{"formula": "LiSrZnF6", "sg": "P312", "xc": "HSE06 hybrid DFT", "wavenumber of the lowest-lying optical phonon at the Brillouin zone centre (negative if imaginary) [cm⁻¹]": -395.4}
{"formula": "tetragonal Mo3Ta4", "sg": "I4/mmm, No. 139", "xc": "DFT (PBEsol)", "a-axis length [angstrom]": 3.204, "unit-cell parameter c [angstrom]": 22.47, "ρ_calc [g cm⁻³]": 14.56, "average nearest-neighbor distance [angstrom]": 2.755}
{"formula": "hexagonal InZnTi4O2", "sg": "P-6m2, No. 187", "case": "-1.2% biaxial strain in the (10-10) plane", "xc": "DFT (PBEsol)", "density of electronic states g(E) within roughly 0.2 eV on either side of the Fermi level [states/eV per atom]": 0.645, "strain-induced change in total energy [meV/atom]": 3.102, "average of the two in-plane principal stresses (tension taken as positive) [GPa]": -3.186}
{"formula": "tetragonal SnCd2S4", "sg": "I-42m, No. 121", "xc": "r2SCAN50", "computed band gap [eV]": 5.15}
{"formula": "hexagonal Ta4C2PS", "sg": "P-6m2, No. 187", "xc": "SOGGA11", "formation energy [eV/atom]": -0.96}
{"formula": "tetragonal GaZr2", "sg": "I4/mmm, No. 139", "xc": "DFT (PBEsol)", "product of resistivity and electron mean free path in the ab plane [10⁻¹⁶ Ω m²]": 9.625, "(ρλ)_c [10⁻¹⁶ Ω m²]": 16.64}
{"formula": "rhombohedral Sb4Se3", "sg": "R-3m, No. 166", "case": "at 2 GPa", "xc": "r2SCAN+D3(BJ)", "atomic volume [Å³ per atom]": 26.9}
{"formula": "tetragonal Cd4MgS5", "sg": "I-4m2, No. 119", "xc": "DFT (PBEsol)", "remark": "without LO-TO splitting", "highest optical phonon frequency at Γ [cm⁻¹]": 357}
{"formula": "D022 Al3Ta", "sg": "I4/mmm, No. 139", "xc": "HSE06 hybrid DFT", "remark": "without LO-TO splitting", "highest optical phonon frequency at Γ [cm⁻¹]": 364}
{"formula": "orthorhombic MgHgSe2", "sg": "Pmc21, No. 26", "xc": "DFT (PBEsol)", "atomic volume [Å³ per atom]": 27.4}
{"formula": "orthorhombic ZnTi2Ge3", "sg": "Amm2, No. 38", "case": "-1% biaxial strain in the (100) plane", "xc": "DFT (PBEsol)", "computed band gap [eV]": 0.00}
{"formula": "orthorhombic ZrHfO4", "sg": "Cmmm, No. 65", "xc": "r2SCAN meta-GGA", "a-axis length [angstrom]": 6.842, "lattice parameter b [angstrom]": 6.858, "unit-cell parameter c [angstrom]": 3.233, "ρ_calc [g cm⁻³]": 7.306, "average nearest-neighbor distance [angstrom]": 2.085, "min. Hf–1NN distance [angstrom]": 2.077}
{"formula": "LaYRu2Co2B4", "sg": "C222", "case": "+0.75% uniaxial strain along [100]", "xc": "CHGNet 0.3.0 (machine-learned potential)", "strain-induced change in total energy [meV/atom]": 0.275, "σ (uniaxial, tension positive) [GPa]": 0.852}
{"formula": "tetragonal TiBa2S2Te2", "sg": "I4/mmm, No. 139", "xc": "r2SCAN meta-GGA", "ρ_calc [g cm⁻³]": 5.133, "average nearest-neighbor distance [angstrom]": 2.812, "a-axis length [angstrom]": 4.892, "unit-cell parameter c [angstrom]": 17.35, "average distance from the Ti site to its 4 nearest neighbors [angstrom]": 2.446}
{"formula": "V2Cu5Pd", "sg": "C222", "xc": "r2SCAN meta-GGA", "remark": "not the ground state", "mean Cu–neighbor distance (12 nearest neighbors) [angstrom]": 2.622}
{"formula": "cubic BaRbSb", "sg": "F-43m, No. 216", "xc": "DFT (PBEsol)", "atomic volume [Å³ per atom]": 47.3}
{"formula": "rhombohedral Al2MgSe4", "sg": "R-3m, No. 166", "xc": "vdW-DF3-opt2", "atomic volume [Å³ per atom]": 24.2}
{"formula": "LiCu2SbS4", "sg": "I-42m", "xc": "HSE06 hybrid DFT", "remark": "doubtful: it includes the strain energy of another functional's geometry", "E_mix (ref. Cu3SbS4 and Li3SbS4, both I-42m) [meV/atom]": -5.623}
{"formula": "Cu2Tl2STe3", "sg": "C2", "xc": "optB88-vdW", "atomic volume [Å³ per atom]": 30.8}
{"formula": "monoclinic GeCu2O4", "sg": "C2/c, No. 15", "case": "+1.2% uniaxial strain along [100]", "xc": "MACE-MPA-0+D3(BJ) (machine-learned potential)", "atomic volume [Å³ per atom]": 11.1}
{"formula": "NbWMo2Se8", "sg": "Pmm2", "xc": "rVV10", "formation energy [eV/atom]": -0.61}
{"formula": "tetragonal GaInZrSc", "sg": "P4mm, No. 99", "xc": "HSE06 hybrid DFT", "remark": "doubtful", "average vF [10⁵ m/s]": 3.741}
{"formula": "hexagonal AlB2N3", "sg": "P63mc, No. 186", "case": "-1.5% biaxial strain in the (0001) plane, other dimensions held", "xc": "HSE06 hybrid DFT", "computed smallest direct gap [eV]": 6.481}
{"formula": "tetragonal PdPtCa2", "sg": "P4/mmm, No. 123", "xc": "TM", "density of electronic states g(E) within roughly 0.2 eV on either side of the Fermi level [states/eV per atom]": 0.294, "average vF [10⁵ m/s]": 6.357}